First-principles data

YBaCuFeO5 in P4mm, ε_biax = -1.5% in the (001) plane; PET-OMat-S (machine-learned potential); volume per atom 13 Å^3/atom
TiMn3O6 in R3; PET-OMat-S (machine-learned potential); volume per atom 11 Å^3/atom